Simulation summary

Compound & Symmetry & Functional & Atomic volume [Å³/atom] \\
\hline
BaLi$_2$PSb & I4mm, no. 107 & SOGGA11-X & 23.4 \\